TaF5 adsorbed on the C2H5-precovered Al-terminated Al3Ta(110) surface (5.0 C2H5/nm²), 1.4 nm² cell
functional: rev-vdW-DF2
remark: the layer rearranges into a higher form than its reference, and a lower one may exist
shortest Ta(adsorbate)–Ta(surface) bond length: 2.79 Å
shortest Ta-Al distance (adsorbate Ta, surface Al): 3.04 Å
shortest F-Al distance (adsorbate F, surface Al): 1.80 Å
longest Ta–F bond in the adsorbed species: 2.18 Å